Computed values

Compound, Symmetry, Case, Method, Remark, Result
tetragonal AlGa₂AgLa, "I-4m2, tetragonal", -, PBEsol+U, -, density of electronic states g(E) within roughly 0.2 eV on either side of the Fermi level 0.257 states/eV per atom
tetragonal GaNi₂Zn, "P4/mmm, tetragonal", -, r2SCAN+rVV10, -, density of electronic states g(E) within roughly 0.2 eV on either side of the Fermi level 0.521 states/eV per atom; average vF 5.265 10⁵ m/s
MoIr3, P63/mmc, +1.5% biaxial strain in the (0001) plane, HSE06, -, density of electronic states g(E) within roughly 0.2 eV on either side of the Fermi level 0.429 states/eV per atom; elastic strain energy 15.43 meV per atom; mean biaxial stress (tension positive) 10.99 GPa
hexagonal AgYSi, "P-62m, hexagonal", -, LDA (VWN), -, density of electronic states g(E) within roughly 0.2 eV on either side of the Fermi level 0.165 states/eV per atom
orthorhombic NiIr, "Pmmn, orthorhombic", -, GGA-PBEsol, -, density of electronic states g(E) within roughly 0.2 eV on either side of the Fermi level 1.209 states/eV per atom; average vF 2.893 10⁵ m/s; GH 146.7 GPa; Young's modulus E in the Hill approximation 379.4 GPa; directionally averaged bare plasma frequency 5.519 eV; orientation-averaged ρλ product 6.419 10⁻¹⁶ Ω m²
RhPdZnAl, P4mm, -, HSE06, -, density of electronic states g(E) within roughly 0.2 eV on either side of the Fermi level 0.213 states/eV per atom; average vF 8.077 10⁵ m/s
orthorhombic Mo₂Ti₂CN₃, "Imm2, orthorhombic", -, r²SCAN, -, density of electronic states g(E) within roughly 0.2 eV on either side of the Fermi level 0.556 states/eV per atom
rhombohedral Cu₃S₂, "R32, rhombohedral", -, LDA, "doubtful: the average over energy may be far from the value at the Fermi level itself, and can even change the other way", density of electronic states g(E) within roughly 0.2 eV on either side of the Fermi level 0.966 states/eV per atom
trigonal SnWS₂Se₂, "P-3m1, trigonal", in the unit cell of VSnS₂Se₂, rVV10, -, density of electronic states g(E) within roughly 0.2 eV on either side of the Fermi level 0.316 states/eV per atom
orthorhombic Zr₂N, "Pnnm, orthorhombic", -, HISS, -, density of electronic states g(E) within roughly 0.2 eV on either side of the Fermi level 0.349 states/eV per atom
hexagonal InCu₂Pd₃, "P-6m2, hexagonal", -, r2SCAN+SOC, -, density of electronic states g(E) within roughly 0.2 eV on either side of the Fermi level 0.893 states/eV per atom
cubic ZnNi₃C, "Pm-3m, cubic", +0.8% (001) biaxial strain, HSE06, -, density of electronic states g(E) within roughly 0.2 eV on either side of the Fermi level 0.595 states/eV per atom; elastic strain energy 1.649 meV per atom; mean biaxial stress (tension positive) 2.943 GPa
A15 Mo3Sn, Pm-3n, "-3% biaxial strain in the (001) plane, other dimensions held", r2SCAN+D3(BJ), -, density of electronic states g(E) within roughly 0.2 eV on either side of the Fermi level 0.530 states/eV per atom; elastic strain energy 58.15 meV per atom; mean biaxial stress (tension positive) -20.57 GPa
Hf4Ga2CN, P-3m1, -, WC, "doubtful: the average over energy may be far from the value at the Fermi level itself, and can even change the other way", density of electronic states g(E) within roughly 0.2 eV on either side of the Fermi level 0.338 states/eV per atom
tetragonal ZnPtRhTa, "I-4m2, tetragonal", -, GGA-PBEsol, -, density of electronic states g(E) within roughly 0.2 eV on either side of the Fermi level 0.342 states/eV per atom; average vF 3.212 10⁵ m/s; GH 84.89 GPa; Young's modulus E in the Hill approximation 228.4 GPa; elastic stiffness constant C11 293.4 GPa; elastic stiffness constant C12 229.6 GPa
VPt, P4/mmm, +1% biaxial strain in the (001) plane, HSE06, -, density of electronic states g(E) within roughly 0.2 eV on either side of the Fermi level 0.431 states/eV per atom; average vF 6.824 10⁵ m/s; elastic strain energy 4.494 meV per atom; mean biaxial stress (tension positive) 4.914 GPa